We ran r2SCAN on Ni on an Al site at the Σ9 (221)[1-10] symmetric tilt grain boundary of CsCl-structured RuAl (ground-state solute position, one solute per 0.80 nm² of boundary) and found that its distance from the Ni solute to the nearest Ru atom is 2.35 Å, its distance from the Ni solute to the nearest Al atom is 2.68 Å, its Bader charge of the Ni solute is -0.34 e, its Hirshfeld magnetic moment of the Ni solute is 0.00 Bohr magnetons and its atomic volume of the Ni solute (Voronoi) is 12.3 Å3.